DFT results

CoNi3Pt12 (P4/mmm) was studied in r2SCAN, where its Co spin moment magnitude (with SOC) equals 2.29 μB, its Ni spin moment magnitude (with SOC) equals 0.99 μB, its Pt spin moment magnitude (with SOC) equals 0.23 μB and its net spin magnetic moment including spin–orbit interaction equals 7.64 μB per formula unit. Y2AmF8 (C2/m) was studied in r2SCAN, where its Am spin moment magnitude (with SOC) equals 6.29 μB and its net spin magnetic moment including spin–orbit interaction equals 6.87 μB per formula unit. Within r²SCAN+rVV10, Tl2Sc2PaSe6 (C2/m) is found to have a Pa spin moment magnitude (with SOC) of 0.85 μB. LaMgMnSnO6 (Pc) was studied in r²SCAN+U, where its Mn spin moment magnitude (with SOC) equals 3.29 μB. Within r2SCAN, MnAu4Zn7 (P-1) is found to have a Mn spin moment magnitude (with SOC) of 3.88 μB. MnOsSb2O6 (P21/c) was studied in r²SCAN+U, where its Mn spin moment magnitude (with SOC) equals 4.22 μB, its Os spin moment magnitude (with SOC) equals 0.87 μB and its net spin magnetic moment including spin–orbit interaction equals 3.08 μB per formula unit. Within r2SCAN, Sr2PuO4 (Pbam) is found to have a Pu spin moment magnitude (with SOC) of 3.33 μB. Within r²SCAN+U+rVV10, Tl2Ni(SeO3)2 (C2/m) is found to have a Ni spin moment magnitude (with SOC) of 1.66 μB. Rb2LiU2S6 (C2/m) was studied in r²SCAN+rVV10, where its U spin moment magnitude (with SOC) equals 1.42 μB and its net spin magnetic moment including spin–orbit interaction equals 2.78 μB per formula unit. Mn2TaAl (Fm-3m) was studied in r2SCAN, where its Mn spin moment magnitude (with SOC) equals 2.94 μB, its Ta spin moment magnitude (with SOC) equals 0.80 μB and its net spin magnetic moment including spin–orbit interaction equals 4.57 μB per formula unit. Within r²SCAN+rVV10, Tl2UBr8 (C2/m) is found to have a U spin moment magnitude (with SOC) of 1.10 μB. Within r²SCAN+U, Ba3Fe2Ta6O21 (C2/c) is found to have a Fe spin moment magnitude (with SOC) of 3.94 μB.